Computed values

Pt4Ge [Cmmm]; DFT (PBEsol); net magnetization: 0.00 μ_B/atom
rhombohedral Ba<sub>2</sub>Ir<sub>2</sub>I [No. 166]; DFT (PBE); net magnetization: 0.08 μ_B/atom
Na4MgCr3O12 [I-4]; DFT (r2SCAN); net magnetization: 0.00 μ_B/atom
monoclinic RbBiTi<sub>2</sub>O<sub>6</sub> [No. 6]; DFT-LDA; net magnetization: 0.00 μ_B/atom
orthorhombic KNaRhH<sub>5</sub> [No. 38]; DFT (r2SCAN); net magnetization: 0.00 μ_B/atom
triclinic LiAg<sub>2</sub>CoF<sub>6</sub> [No. 2]; r²SCAN+U; net magnetization: 0.00 μ_B/atom
cubic Ba<sub>2</sub>ZnCl<sub>6</sub> [No. 225]; r²SCAN+rVV10; net magnetization: 0.00 μ_B/atom
hexagonal Sc<sub>2</sub>GeB<sub>2</sub> [No. 187]; DFT (r2SCAN); net magnetization: 0.00 μ_B/atom
rhombohedral NaSn<sub>2</sub>As<sub>2</sub> [No. 166]; r²SCAN+rVV10; net magnetization: 0.00 μ_B/atom
trigonal Cs<sub>2</sub>WO<sub>4</sub> [No. 164]; DFT (r2SCAN); net magnetization: 0.00 μ_B/atom
rhombohedral BaNiF<sub>6</sub> [No. 166]; r²SCAN+U; net magnetization: 0.00 μ_B/atom
orthorhombic Hf<sub>2</sub>TiSb [No. 63]; DFT (r2SCAN); net magnetization: 0.32 μ_B/atom
rhombohedral Li<sub>3</sub>Ag<sub>2</sub>H<sub>2</sub> [No. 166]; vdW-DF3-opt2; net magnetization: 0.00 μ_B/atom
TaOs [Cmmm]; DFT (r2SCAN); net magnetization: 0.00 μ_B/atom
RbNaHfO3 [Cmcm]; DFT (r2SCAN); net magnetization: 0.00 μ_B/atom
monoclinic Cu<sub>5</sub>Al [No. 12]; DFT (r2SCAN); net magnetization: 0.00 μ_B/atom
arsenopyrite-type RuSbTe; optB86b-vdW; net magnetization: 0.00 μ_B/atom
rhombohedral Cd<sub>2</sub>GeSiO<sub>6</sub> [No. 146]; DFT (r2SCAN); net magnetization: 0.00 μ_B/atom
trigonal Cd<sub>2</sub>SCl<sub>2</sub> [No. 164]; r²SCAN+D4; net magnetization: 0.00 μ_B/atom
hexagonal Li<sub>3</sub>H<sub>2</sub> [No. 194]; rev-vdW-DF2; net magnetization: 0.00 μ_B/atom
cubic AcGaO<sub>3</sub> [No. 221]; hybrid DFT (HSE06); net magnetization: 0.00 μ_B/atom
tetragonal Sc<sub>2</sub>Au [No. 139]; DFT-LDA; net magnetization: 0.32 μ_B/atom
tetragonal K<sub>2</sub>PtH<sub>2</sub>F<sub>2</sub> [No. 139]; DFT (r2SCAN); net magnetization: 0.00 μ_B/atom
VRuAs [Pnma]; DFT (r2SCAN); net magnetization: 0.00 μ_B/atom